SnGe (I-4m2) (ε_biax = +1% in the (110) plane) was studied in GFN1-xTB (tight binding), where its energy relative to the unstrained cell equals 2.425 meV/atom and its mean in-plane stress, positive in tension equals 1.776 GPa.
Within PET-OMat-S+D3(BJ) (machine-learned potential), La2TiO5 (Pnma) (+1.6% uniaxial strain along [100]) is found to have an energy relative to the unstrained cell of 1.367 meV/atom and a uniaxial stress, positive in tension of 1.792 GPa.